First-principles data

Compound	System	Method	Remark	Result
clean RuAl(110) slab	C atom (bonded to 3 C and Ru; one of 3 alike) of intact adsorbed (2,4-dimethylpentadienyl)(ethylcyclopentadienyl)ruthenium, 1.00 nm⁻² coverage	r2SCAN+rVV10	partly dissociated, with a bond stretched by over 18%	shortest bond length C-C 1.42 Å; longest bond length C-C 1.51 Å; bond length C-Ru 2.23 Å; height above the adsorbate-free surface's top heavy atom 3.0 Å
amorphous SiO2 with 4.1 Si-CH3 per nm²	C atom (in C6H10; bonded to 2 C, and to C of the surface) of reacted 3-hexyne (turned into C7H13 (with CH3 from the slab, on Si)), coverage 0.69 per nm²	r2SCAN+rVV10	one small patch, and a learned potential made the glass; other products may be lower	shortest bond length C-C 1.35 Å; longest bond length C-C 1.51 Å; bond length C-C (to the surface) 1.50 Å; height above the adsorbate-free surface's top heavy atom -0.1 Å
Si(110):H with a single H on every topmost Si atom	C atom (in C5H9O2; bonded to 2 C and O) of reacted acetylacetone (enol) (turned into C5H9O2 (with H from the slab, on Si)), 0.80 nm⁻² coverage	r2SCAN+rVV10	other products may be lower	shortest bond length C-C 1.34 Å; longest bond length C-C 1.49 Å; bond length C-O 1.36 Å; height above the adsorbate-free surface's top heavy atom 3.5 Å